Calculated properties

At the LAK on r²SCAN geometries level, an In atom (with a share of the trapped electrons; neighbours O at 2.08, 2.16 and 2.55 Å; nearest metal Zn at 2.50 Å; 3.32 Å from the defect) at an O vacancy holding one H (charge -1; as H on metal; the missing O was bonded to 3 In and 1 Zn; nearest metals Zn at 1.7 Å, In at 1.9 Å, In at 2.7 Å, Zn at 3.1 Å and In at 3.2 Å) in amorphous In-Ga-Zn oxide (In:Ga:Zn = 5:1:6) (remark: such values missed their lab check, which had only other elements; a learned potential made the glass; metals trap two of the electrons, and in HSE06 such forms are almost never as stable as charge +1) shows a C_Q(¹¹⁵In) of -571 MHz and an asymmetry parameter of the nuclear quadrupole interaction of 0.58.
At the r2SCAN level, an In atom (bonded to 6 O; 3.63 Å from the defect) at an O vacancy holding one H (charge +1; as H on metal; the missing O was bonded to 2 In and 1 Zn; nearest metals Zn at 1.8 Å, In at 2.1 Å, In at 2.6 Å, In at 3.7 Å and Zn at 3.8 Å) in a-In-Zn-O (cation ratio In:Zn = 2:1) (remark: such values missed their lab check, which had only other elements; a learned potential made the glass; includes a lasting rearrangement of the glass) shows a C_Q(¹¹⁵In) of -218 MHz and an asymmetry parameter of the nuclear quadrupole interaction of 0.31.